With r2SCAN+rVV10//rev-vdW-DF2, we obtain for the surface reaction SiF2(CH3)2_ads → SiF(CH3)2_ads + F_ads on single-crystal Ru(0001) (remark: not checked against measurements) a reaction energy at infinite separation of the adsorbed species of 0.17 eV.
Calculations on the surface reaction CH3CH(CH3)O* → CH3C(CH3)O* + H* on the Al-terminated γ-TiAl(110) surface with rev-vdW-DF2 (remark: not checked against measurements) yield a reaction energy at infinite separation of the adsorbed species of 0.10 eV.